With HSE06 hybrid DFT, we obtain for a missing oxygen atom with 2 added hydrogen atoms near the GaN(0001)/Al2SiO5 interface (0.8 Å into the amorphous Al2SiO5 from interface 1, the Ga face, (0001), of GaN against Al2SiO5) (remark: one site in one model; a lower structure may be missing; the passivant doesn't stay bonded at the defect; its depth differs with its charge; not checked against measurements) a binding energy (positive if bound) relative to 2 separate atoms of interstitial H 2.8 Å into the amorphous Al2SiO5 (Fermi level at the VBM of GaN) of -2.49 eV.